Q: What does HSE give for substitutional Y on the Mo site in freestanding 2H-MoS$_2$ monolayer (remark: the spin is unsure; such sites, shapes and spins missed their lab check)?
A: The total spin moment, charge state +1 is 2 μ_B.

Task: estimate the r2SCAN+rVV10 result for He/1H-WS$_2$ (one He atom, pristine free-standing monolayer) (at the transition state for passing through).
Answer: net spin magnetic moment μ$_s$ 0.00 μ_B

Task: estimate the HSE result for interstitial O near the interface of Al2O3 on GaN(0001) (3.1 Å into the amorphous Al2O3 from interface 1, the Ga face, (0001), of GaN against Al2O3, bonded to 2 Al + 1 O at charge 0, bonded to 3 Al at charge -2) (remark: one site in one model).
Answer: total spin magnetisation in charge state -1 1 μ_B, shortest interatomic distance from the O atom to a bonded neighbour, Al, charge state -1 1.868 Å, IAO charge on the oxygen atom (q = -1) -0.69 e and Hirshfeld spin population of the most spin-polarized atom, O, charge state -1 0.51 μ_B

Task: estimate the HSE result for interstitial H near the interface of Hf0.5Zr0.5O2/SiO2 on Si(001) (1.4 Å into the amorphous Hf0.5Zr0.5O2 from interface 3, the second interface of SiO2 with Hf0.5Zr0.5O2, bonded to 1 O at charge +1, bonded to 2 Hf + 1 Zr at charge -1) (remark: one site in one model; its depth differs with its charge).
Answer: total spin magnetisation in charge state -1 0.00 μ_B, shortest interatomic distance from the H atom to a bonded neighbour, Hf, charge state -1 2.003 Å and IAO charge on the hydrogen atom (q = -1) -0.33 e